Simulation summary

crystal & symmetry & system & theory & remark & result \\
\hline
Sn$_{3}$YLa$_{4}$ & I4/mcm & - & DFT-HSE06 & - & calculated energy band gap 0.0 eV \\
BiCa$_{2}$Sb & R3m & $\mathrm{Vac_{Ca}}^{0}$ defect (site 2 of 2), 32 atoms/cell & DFT-r2SCAN & - & near-Fermi-level density of states (DOS, window half-width ≈ 0.4 eV) 0.242 states/eV per atom \\
AuNb$_{4}$SiC$_{2}$ & P$\bar{6}$m2 & - & DFT-r2SCAN & - & E$_{f}$ -0.6 eV/atom \\
AlTa$_{6}$Ti$_{8}$ & R$\bar{3}$ & (10$\bar{1}$1) face, 11.8 Å slab & DFT-PBEsol & - & calculated energy band gap 0.0 eV \\
SnPb$_{2}$SeTe$_{2}$ & P3m1 & (11$\bar{2}$0) face, 8.9 Å slab & DFT-HSE06 & - & E$_{vac}$ − E$_{VBM}$ 4.9 eV \\
scheelite scandium vanadate & - & (001) face, 7.9 Å slab & DFT-r2SCAN & - & E$_{vac}$ − E$_{VBM}$ 8.1 eV \\
Ti3MoWRh & I4/mmm & - & DFT (LDA) & doubtful: it includes the strain energy of another functional's geometry & mixing energy relative to Ti$_{3}$Mo$_{2}$Rh and Ti$_{3}$W$_{2}$Rh in the P4/mmm structure 2.939 meV per atom \\
ilmenite-type cadmium metastannate & - & $\mathrm{Cd_{Sn}}^{0}$ defect, 40 atoms/cell & DFT-r2SCAN & - & average outward displacement of the defect's nearest neighbors 0.103 Å; maximum host-atom displacement 0.131 Å \\
Al$_{8}$CuPt$_{2}$Ir & C222 & $\mathrm{Cu_{Pt}}^{0}$ defect (next to 8 Al and 2 Ir), 36-site supercell, all Δμ = 0 relative to the elemental phases & DFT-r2SCAN & - & E$_{form}$ 1.2 eV \\
ordered Cd$_{0.875}$Hg$_{0.125}$S$_{0.875}$Se$_{0.125}$ & Cm & $\mathrm{Al_{Cd}}$ defect (site 4 of 5), site fraction 1/14 & DFT-PBEsol & - & calculated largest energy gap near the Fermi level 0.677 eV; calculated gap between the highest occupied and lowest unoccupied levels 0.000 eV \\
PdMg$_{2}$O$_{4}$ & Cmmm & $\mathrm{S_{O}}$ defect (4-fold site), S doping level: 12.5% & DFT-r2SCAN & - & calculated largest energy gap near the Fermi level 1.398 eV; calculated gap between the highest occupied and lowest unoccupied levels 1.398 eV \\
ordered Ba$_{0.5}$Ca$_{0.5}$RuO$_{3}$ & Pmn2$_{1}$ & - & DFT-r2SCAN & doubtful: it includes the strain energy of another functional's geometry & mixing energy relative to CaRuO$_{3}$ and BaRuO$_{3}$ in the Pnma structure 77.18 meV per atom \\